SrAgCdF6 (C2) by r²SCAN -> E_form -2.60 eV/atom
AgCuS4 (P2/c) by r²SCAN -> B/G 2.35, longitudinal elastic wave velocity (vl) 4.06 km/s, transverse sound velocity 2.12 km/s, mean sound speed 2.37 km/s, θD 262 K, lower limit of lattice thermal conductivity 0.64 W/m-K
IrInGe (P4/nmm) by r²SCAN -> CIELAB lightness L* 74, a* value 5, b* coordinate in CIELAB colour space 0.00, CIELAB chroma C* 5
CsHgScI6 (C2) by r2SCAN+rVV10 -> normalized first moment of the occupied I 5p projected density of states about the VBM -1.35 eV
C6H15N3O10P2 (P21) by r2SCAN+rVV10 shifted to the HSE06 gap -> threshold energy for direct absorption of 1 per micrometer 5.99 eV, theoretical onset–gap separation (E_onset − E_gap) 0.01 eV, threshold energy for direct absorption of 10 per micrometer 6.00 eV, linear absorption coefficient (direct transitions, 589 nm) 0.00 per μm, limiting efficiency of a 0.5-micrometre-thick solar cell based on the direct absorption spectrum 0.0 %
SrPtZn11 (C2/m) by r²SCAN -> Fermi-level DOS including spin-orbit effects 0.33 per eV per atom
RbK2SnSb3 (Cm) by r2SCAN+rVV10 -> real relative permittivity (n² − k²) at 633 nm 12, imaginary dielectric function ε2(633 nm) 5.6
La4RhInGe4 (C2/m) by r²SCAN -> stiffness coefficient c11 88.8 GPa, stiffness coefficient c12 67.4 GPa, stiffness coefficient c13 37.9 GPa, stiffness coefficient c22 129 GPa, stiffness coefficient c23 52.8 GPa, stiffness coefficient c33 118 GPa
KOsH2Cl8 (P-1) by r2SCAN+rVV10 -> 3p orbital population per K atom (occupied states) 6.0, normalized first moment of the occupied K 3p projected density of states about the VBM -11.95 eV, 5d orbital population per Os atom (occupied states) 5.7, normalized first moment of the occupied Os 5d projected density of states about the VBM -3.63 eV, 1s orbital population per H atom (occupied states) 0.4, normalized first moment of the occupied H 1s projected density of states about the VBM -5.41 eV
Sr3In2Sn (Cmmm), 119Sn Mössbauer resonance by r²SCAN -> δIS (Sn, rel. to CaSnO3 or SnO2) 2.15 mm/s, Mössbauer quadrupole splitting of tin -1.11 mm/s, zz component of the Sn electric-field-gradient tensor in its principal axis system 13.3 ×10²¹ V/m², (Vxx − Vyy)/Vzz at the Sn site 0.15
Na3Tb2ScTe6 (C2/m) by r2SCAN+rVV10 -> mean Bader basin volume V_Bader of Na 10.0 Å^3, mean Bader basin volume V_Bader of Tb 18.1 Å^3, mean Bader basin volume V_Bader of Sc 12.1 Å^3, mean Bader basin volume V_Bader of Te 47.5 Å^3
Zr6Fe2Cu (Immm) by r²SCAN -> NN Fe–Fe separation 2.10 Å, shortest Zr–Fe bond length 2.53 Å, shortest Zr–Cu bond length 2.80 Å
ThMn12 (I-4m2) by r²SCAN -> 6d orbital population per Th atom (occupied states) 3.6, barycentre of the filled part of the Th 6d band referenced to the Fermi energy -2.20 eV, 5f orbital population per Th atom (occupied states) 0.5, barycentre of the filled part of the Th 5f band referenced to the Fermi energy -1.65 eV, 3d orbital population per Mn atom (occupied states) 5.6, barycentre of the filled part of the Mn 3d band referenced to the Fermi energy -3.27 eV
SrPa2S6 (P-31m) by r2SCAN+rVV10 -> 6d orbital population per Pa atom (occupied states) 2.7, 5f orbital population per Pa atom (occupied states) 1.6, normalized first moment of the occupied Pa 5f projected density of states about the VBM -0.91 eV, 3p orbital population per S atom (occupied states) 4.5, normalized first moment of the occupied S 3p projected density of states about the VBM -1.42 eV
Pd4Au3Pb (I4/mmm) by r²SCAN -> CIELAB lightness L* 81, a* value 0.00, b* coordinate in CIELAB colour space 5, CIELAB chroma C* 5
Sc3MgPd12 (P4/mmm) by r²SCAN -> imaginary part of the interband dielectric function at 3 eV 12, imaginary part of the interband dielectric function at 5 eV 6.8